{"compound": "Sr2TeBr2", "space_group": "R-3m", "method": "SCAN+rVV10", "calculated E_gap [eV]": 3.2}
{"compound": "gallium sesquioxide", "space_group": "Pnma", "measured": "Ga2O3 (C2/m): band gap 4.9 eV (direct)", "method": "r2SCANh", "calculated E_gap [eV]": 3.1}
{"compound": "Nb3CrAl2B2", "space_group": "P3m1", "system": "at the lattice parameters of Nb3CrAl2C2", "method": "HSE06", "calculated E_gap [eV]": 0.0}
{"compound": "C9H11ClN2O", "space_group": "P-1", "system": "at 1.5 GPa", "method": "HISS", "calculated E_gap [eV]": 3.9}
{"compound": "Co3BSn", "space_group": "Pm-3m", "system": "+2.25% shear strain between [001] and [110]", "method": "LAK", "calculated E_gap [eV]": 0.0}
{"compound": "C7H10O5", "space_group": "P21", "system": "at 1.5 GPa", "method": "DD-r2SCANH", "calculated E_gap [eV]": 8.8}
{"compound": "tetragonal CHN", "space_group": "I4mm", "method": "Hartree-Fock", "calculated E_gap [eV]": 15.7}
{"compound": "Ru6Zn5P", "space_group": "Immm", "method": "HISS", "calculated E_gap [eV]": 0.0}
{"compound": "orthorhombic Cu2GeSe3", "space_group": "Imm2", "measured": "band gap 0.8 eV", "method": "AM05", "calculated E_gap [eV]": 0.0}
{"compound": "Zr2AgNi3In2", "space_group": "P-4m2", "system": "-3% uniaxial strain along [001]", "method": "HSE06", "calculated E_gap [eV]": 0.0}
{"compound": "SrAg6As2", "space_group": "P4/mmm", "system": "at 6 GPa", "method": "r²SCAN", "calculated E_gap [eV]": 0.0}
{"compound": "C6H4Br2O2S", "space_group": "Pc", "system": "(001) biaxial strain, ε = -2%", "method": "rVV10", "calculated E_gap [eV]": 2.6}
{"compound": "Hg6Cu", "space_group": "R-3m", "method": "HSE06", "calculated E_gap [eV]": 0.0}
{"compound": "caesium calcium iodide", "space_group": "Cmcm", "system": "at the lattice parameters of CsPbI3", "method": "GW (G0W0@r2SCAN)", "calculated E_gap [eV]": 6.1}
{"compound": "Rb2SnClBr5", "space_group": "I4mm", "method": "r²SCAN", "calculated E_gap [eV]": 1.8}
{"compound": "Ga2B5N6P", "space_group": "R3m", "system": "(0001) biaxial strain, ε = -1%", "method": "PBEsol", "calculated E_gap [eV]": 0.0}